{"formula": "ZnCdIn₄O₈", "sg": "F4̄3m, #216", "xc": "DFT-PBE", "lattice constant a [Å]": 9.174, "density [g/cm³]": 6.581, "mean distance to the nearest neighbour [Å]": 2.152}
{"formula": "ReVS₂Se₂", "sg": "P3m1, #156", "case": "at p = 1.5 GPa", "xc": "PBE+D3(BJ)", "lattice constant a [Å]": 3.176, "lattice constant c [Å]": 11.70, "density [g/cm³]": 7.463, "mean distance to the nearest neighbour [Å]": 2.399, "mean distance from the Re site to its 6 nearest neighbours [Å]": 2.458}